{"formula": "ordered AlAs0.5Sb0.5", "sg": "No. 166", "case": "(010) slab, film 3.8 angstroms in thickness", "xc": "GGA-PBEsol", "calculated VBM–CBM gap [eV]": 0.0}
{"formula": "Ge2Te3", "sg": "No. 162", "case": "nanosheet, number of layers: 2", "xc": "r2SCAN+SOC", "calculated VBM–CBM gap [eV]": 0.0}